Formula; Space group; Functional; Result
MgSc2V2O8; C2; r2SCAN+U; "spin splitting between the valence band edges 1.89 eV; conduction band edge splitting ΔEc between spin channels 0.75 eV"
ordered Hf₀.₅Zr₀.₅N; R3̄m; r2SCAN; "bare Drude plasma energy 7.88 eV; unscreened plasma energy (minimum over polarisation directions) 7.17 eV; lowest plasmon energy ħω_pl 3.37 eV; optical transparency window width ΔE above the plasmon 0.00 eV; localised surface plasmon Q factor (−ε1/ε2) for 633 nm light 6.7; total solar absorptance of an opaque surface 12 %"